Calculated properties

Mg3TiRh4 (R-3m), (11-20) surface, 10.9 Å film by HSE06 → calculated bandgap 0.00 eV
BiTi2 (I4/mmm), (100)-oriented surface, 6.1 Å thick film by LDA → electron work function 4.19 eV
Fe3MnNi2 (C2/m), (001)-oriented surface, 10.4 Å thick film by PBEsol (remark: doubtful) → electron work function 4.64 eV
Ag4Al3GaTe8 (Cm) by PET-OMat-S (machine-learned potential) → VRH shear modulus G 13.05 GPa, Hill-averaged Young's modulus 35.08 GPa, highest Γ-point phonon frequency of the simulation cell 330.4 cm⁻¹, mixing enthalpy with respect to Pmn21 AgAlTe2 and Pmn21 AgGaTe2 -0.661 meV per atom, Poisson's ratio νH in the Hill approximation 0.345, polycrystalline longitudinal elastic wave velocity vl 3.251 km s⁻¹